Task: estimate the RPBE on rescaled r2SCAN geometries result for an unsupported Ø 0.49 nm nanowire with [001] axial orientation, made of Al1 Cu3 in Pmmn, No. 59 (repeat unit Al2Cu5 (7 atoms), axes chosen so that a is shorter than b) (remark: partly reconstructed from the ideal cut; run without spin, though it may be magnetic).
Answer: Fermi-level DOS per atom 0.990 states/(eV atom)

Q: What does hybrid DFT (HSE06) give for the Ge–Cl complex (GeAl–ClO) in alpha-alumina (charge +1, spin 1/2, about C1 symmetry, nucleus: O with 3 Al at 1.83 to 1.97 Å and 1 Ge at 2.01 Å, 2.01 Å from the atom with the most spin) (remark: this charge is never the stable one)?
A: The site-projected net spin of p character (PAW sphere) is 0.104 electrons.

Task: estimate the hybrid DFT (HSE06) result for F on O's site next to Sc on Hf's site in HfO2 in Pca21 (charge +1, spin 1/2, on the O site with 3 Hf at a mean 2.10 Å, about C1 symmetry, nucleus: Hf with 7 O at 2.09 to 2.21 Å, 2.14 Å from the atom with the most spin) (remark: a lower, rearranged state exists; the electron may be partly the host's own).
Answer: ∫(ρ↑ − ρ↓) dV over the atom's Voronoi cell -0.012 electrons, site-projected net spin of s character (PAW sphere) -0.001 electrons, site-projected net spin of p character (PAW sphere) -0.001 electrons and d contribution to the site's PAW-sphere spin magnetisation -0.012 electrons

Task: estimate the r2SCAN on HSE06 geometries result for the K–Al complex (K_{i}–Al_{Si}) in α-quartz silica (charge +1, spin 1/2, about C1 symmetry, nucleus: O with 1 Si at 1.63 Å, 1 Al at 1.75 Å and 1 K at 2.87 Å, 2.37 Å from the atom with the most spin) (remark: HSE06, which gave the structure, may spread the hole too far; in a test radical the isotropic part was over 25% off the all-electron value).
Answer: isotropic ¹⁷O hyperfine constant A_iso -47.3 MHz and uniaxial hyperfine constant b of the oxygen-17 nucleus (A∥ = a + 2b) -55.6 MHz

Q: What does RPBE on r2SCAN geometries give for vacancy-mediated Sc diffusion in niobium disilicide (NbSi2) in P6222, No. 180 (Nb-substitutional, in a pair with V_Nb, rich limits at Δμ_i = 0 or zero vacancy formation energy, whichever is reached first, without other compounds) (remark: the same calculation in r2SCAN missed its lab check; an upper bound; diffusion in real samples may be far faster)?
A: The activation energy of diffusion with equilibrium vacancies, Nb-rich is 8.11 eV and the activation energy of diffusion with equilibrium vacancies, Si-rich is 6.53 eV.

Task: estimate the optB88-vdW//rev-vdW-DF2 result for the Ti(CH3)_ads → Ti_ads + CH3_ads step on the Si/Ti-terminated Ti5Si3(0001) surface (remark: the same calculation in rev-vdW-DF2 missed its lab check; the program warned about an electronic state).
Answer: forward barrier E_a,fwd, referenced to the adsorbed reactant 0.66 eV

Q: What does r2SCAN+rVV10 give for the reaction Si-O + HCl → Si-Cl + H-O of one molecule with one Si-O bond in B- and P-doped silica glass with B:P:Si = 3:2:14 (simulated as Si28B6P4O75) (at one 1.6 Å bond selected for low product energy, attacked Si coordinated by 4 O, leaving O by 1 B and 1 Si, Si–O–B angle 140°) (remark: not checked against measurements; the glass is a bond-switching model)?
A: The energy of the unreacted molecule adjacent to the bond vs. the isolated molecule and guest-free glass is -0.42 eV.

Task: estimate the HSE06 on r2SCAN geometries result for an O atom (of a hydroxyl; neighbours Zn at 2.10 Å (which has 5 O), In at 2.16 Å (6 O), In at 2.23 Å (5 O); H at 0.977 Å; 0.98 Å from the defect) at interstitial H (charge +1; as a hydroxyl; nearest metals Zn at 2.4 Å, Zn at 2.5 Å, Zn at 2.5 Å, In at 2.6 Å and In at 2.7 Å) in In-Ga-Zn oxide (amorphous, 5:1:3 metal atomic ratio) (remark: such values missed their lab check; a learned potential made the glass; the structure isn't a minimum in HSE06; includes a lasting rearrangement of the glass).
Answer: nuclear quadrupole coupling constant C_Q of ¹⁷O -5.99 MHz and quadrupolar asymmetry parameter η_Q 0.30

Q: What does rev-vdW-DF2 give for in-diffusion of F at Ni-terminated δ-Ni2Si(100) (b < a < c convention, F at 1.9 atoms/nm², from its ground-state adsorption site into its ground-state site within 2.15 Å) (remark: not checked against measurements; the saddle leads to a state with a displaced host atom)?
A: The overall activation barrier E_a (not ZPE-corrected) is 3.69 eV.

Q: What does HSE06 on r2SCAN geometries give for an O atom (bonded to 3 Ga; 3.82 Å from the defect) at an O vacancy (charge 0; the missing O was bonded to 1 In and 2 Ga; nearest metals Ga at 1.3 Å, In at 1.9 Å, Ga at 2.0 Å, Zn at 3.3 Å and Ga at 3.4 Å) in In-Ga-Zn oxide (amorphous, 1:4:1 metal atomic ratio) (remark: such values missed their lab check; a learned potential made the glass)?
A: The nuclear quadrupole coupling constant C_Q of ¹⁷O is 4.97 MHz.

Q: What does DFT (r2SCAN) give for an O atom (bonded to 1 In and 3 Zn; 3.21 Å from the defect) at an O vacancy holding one H (charge +1; as H on metal; the missing O was bonded to 3 In and 1 Zn; nearest metals In at 2.1 Å, In at 2.2 Å, In at 2.6 Å, Zn at 3.3 Å and In at 3.4 Å) in amorphous In-Zn mixed oxide with a molar In-to-Zn ratio of 5:1 (remark: not checked against measurements; a learned potential made the glass; without the cell's charged background, about 0.2 eV higher per unit of positive charge; with the core hole its sign may differ)?
A: The initial-state O 1s core-level binding energy shift relative to the O average in the defect-free film is 0.02 eV and the O 1s BE shift (initial state only, same atom, defective minus pristine) is -0.07 eV.

Q: What does r2SCAN+rVV10 give for an isolated slab of 6 cation layers cleaved from bulk rutile TiO2 (P42/mnm) along the (110) plane ((2×1) slab cell, clean, 1 Ca-for-Ti substitution and 1 V_O per 38 Å² surface unit cell, dopants in the surface cation plane) (remark: not checked against measurements)?
A: The avg. effective CN of Ca is 6.4, the average Ca–ligand distance in the first coordination shell is 2.449 Å, the mean Bader charge q_B of calcium is 1.64 e, the smallest separation between calcium and a vacant oxygen site is 1.47 Å and the bond-vector change averaged over bonds far from the dopants is 0.02 Å.

Q: What does r2SCAN+rVV10 + harmonic transition-state theory on rescaled r2SCAN geometries and vibrations give for I hopping between interstitial positions in titanium monosilicide (TiSi) in Pnma, No. 62 (I on the Si site with that atom kicked out in the ground state, along the fastest diffusion direction, [100], at 1 bar I2, assuming a dilute solution and no compound formation) (remark: not checked against measurements; the lowest interstitial has a host atom off its site, which may take a high barrier to reach; in the undisturbed crystal it would dissolve less, bind to vacancies much more strongly and perhaps move faster; the small cell strains the interstitial, raising its energy; the small cell strains the saddle, raising its energy; one saddle of the network is mostly a move of host atoms, with an assumed prefactor)?
A: The base-10 logarithm of the permeability in atoms per meter per second at 100 °C is -120.5, the base-10 logarithm of the permeability in atoms per meter per second at 400 °C is -59.0 and the base-10 logarithm of the permeability in atoms per meter per second at 800 °C is -30.5.

Q: What does ωB97M-V//ωB97X-D3(BJ) give for the gas-phase ion-pair formation e⁻ + MgCl(NEtMe) → Mg(NEtMe)⁺ (rearranged) + Cl⁻ + e⁻ (remark: not checked against measurements)?
A: The 0 K thermochemical threshold energy is 7.91 eV.

Task: estimate the r2SCAN+rVV10//rev-vdW-DF2 result for CH3CHI/Ru(0001) (methylcyclopentadienyl precoverage 1.9 nm⁻²) (in-plane cell area 1.59 nm²) (remark: the same calculation in rev-vdW-DF2 missed its lab check on clean surfaces; an adsorbed state may be short-lived).
Answer: E_f [CH4(g)/HI(g)/H2(g) reference] 2.14 eV

Task: estimate the hybrid DFT (HSE06) result for the As–As complex (AsB–AsB) in cubic boron arsenide (most stable configuration of each charge state) (remark: not checked against measurements).
Answer: trace of the relaxation volume tensor for q = +1, E_F at the VBM 33.5 Å3, V_rel (q = +1, E_F = CBM) 32.4 Å3, lowest (most negative or least positive) strain derivative of the formation energy among defect orientations, (001) biaxial tension, charge state +1, Fermi level at the valence band maximum -520 meV/%, max. slope of formation energy vs. (001) biaxial tensile strain across orientational variants of the defect, q = +1, E_F = VBM -351 meV/%, strain derivative of the defect formation energy for uniaxial stress along [110] (tensile strain positive), charge state +1, E_F at the VBM, minimum over defect orientations -255 meV/% and formation energy change per unit tensile strain under [110] uniaxial stress, highest value over orientations, q = +1, E_F at the valence band maximum -114 meV/%